Computed values

## trigonal Na3Bi4Te8 (No. 164)
r2SCAN+rVV10 results
net magnetic moment μ: 0.00 Bohr magnetons per atom